IrSmSb [Pnma] by r2SCAN -> ratio of absorption cross-section to particle volume for a small sphere suspended in water at wavelengths of 400 to 700 nm 15 μm²/μm³, ratio of absorption cross-section to particle volume for a small sphere suspended in water at wavelengths of 700 to 1350 nm 7.4 μm²/μm³
IrLaCN [P4/nmm] by r2SCAN -> ratio of absorption cross-section to particle volume for a small sphere suspended in water at wavelengths of 400 to 700 nm 7.5 μm²/μm³, ratio of absorption cross-section to particle volume for a small sphere suspended in water at wavelengths of 700 to 1350 nm 12 μm²/μm³